Computed values

When GaAl4As5 (space group Cm) (-3% uniaxial strain along [001]) is calculated with mBJ, the hole mass (harmonic mean over directions) is 0.297 m_e. When monoclinic InSc3N4 (space group No. 11) ([100] axis strained uniaxially by +1.5%) is calculated with SCAN, the hole mass (harmonic mean over directions) is 0.571 m_e. We ran GGA-PBE on orthorhombic TiZr2Pb3O9 (space group No. 38) (-4.5% (100) biaxial strain) and found that its hole mass (harmonic mean over directions) is 0.671 m_e, its energy relative to the unstrained cell is 40.26 meV/atom and its mean in-plane stress, positive in tension is -11.50 GPa. When Cu2GaAlO4 (space group P-3m1) is calculated with GGA-PBEsol (remark: doubtful), the hole mass (harmonic mean over directions) is 2.284 m_e. We ran GGA-PBE on cubic MoCaSr2O6 (space group No. 225) (remark: doubtful) and found that its hole mass (harmonic mean over directions) is 1.616 m_e. We ran mBJ on NaLiTa2O6 (space group R3) and found that its hole mass (harmonic mean over directions) is 3.640 m_e. When orthorhombic germanium disulphide (space group No. 72) (-2.4% (001) biaxial strain) is calculated with SCAN, the hole mass (harmonic mean over directions) is 1.605 m_e. When monoclinic Al3InN4 (space group No. 8) ([010] axis strained uniaxially by +3%) is calculated with r2SCAN meta-GGA, the hole mass (harmonic mean over directions) is 1.157 m_e, the energy relative to the unstrained cell is 8.614 meV/atom and the uniaxial stress, positive in tension is 7.941 GPa. When trigonal AlIn2Sc3N6 (space group No. 156) is calculated with GGA-PBEsol, the hole mass (harmonic mean over directions) is 0.542 m_e. When tetragonal GeSc2Se2Te2 (space group No. 119) ([100] axis strained uniaxially by +1.5%) is calculated with r2SCAN meta-GGA, the hole mass (harmonic mean over directions) is 0.426 m_e, the energy relative to the unstrained cell is 2.154 meV/atom and the uniaxial stress, positive in tension is 1.747 GPa. When AlB5N6 (space group P-62m) (-1.5% uniaxial strain along [1-100]) is calculated with r2SCAN meta-GGA, the hole mass (harmonic mean over directions) is 1.091 m_e. When tetragonal CaRb2H4 (space group No. 139) is calculated with mBJ, the hole mass (harmonic mean over directions) is 3.089 m_e.